Simulation summary

When a neutral vacant O site (Va(O)) (next to 1 Fe) in Pb2FeLiO6 [#146] (40-atom host supercell, chemical potentials taken from the elemental phases) is calculated with LDA (remark: doubtful: it includes the strain energy of another functional's geometry), the formation energy is 2.14 eV.
We ran BEEF-vdW on a neutral Ge-on-Co antisite in TiRuCoGe [F-43m] (32-atom cell, from the pure elements) (remark: doubtful: it includes the strain energy of another functional's geometry) and found that its formation energy is 2.48 eV.
When a neutral Y-on-Mg antisite in Mg2YAg [Cmcm] (32-atom cell, from the pure elements) is calculated with PBEsol, the formation energy is 0.57 eV.
When a neutral vacant Zr site (Va(Zr)) (next to 3 Si and 4 Zn) in ZnZr2Si [#38] (28-atom host supercell, chemical potentials taken from the elemental phases) is calculated with r²SCAN, the formation energy is 3.82 eV.